{"compound": "otherwise hydrogen-saturated 2×1 silicon (001) surface", "system": "band of the wag of SiH2 bonded to Cl and Ge (one mode per cell) at the reacting site after the step SiH2Cl2(g) → SiH2Cl* + Cl* (at the two atoms of one dimer (bare Si and bare Ge)), A_cell = 2.4 nm²", "method": "rev-vdW-DF2", "remark": "not checked against measurements; the product may have lower forms", "IR band intensity per simulation cell (electric field along the surface normal) [km/mol]": 140}